Simulation summary

We ran DFT-PBEsol on a neutral B vacancy defect in W₂RuB₂ (space group P4/mbm, tetragonal) (30-atom host supercell) and found that its density of states within about 0.4 eV of the Fermi level is 0.613 states/eV per atom.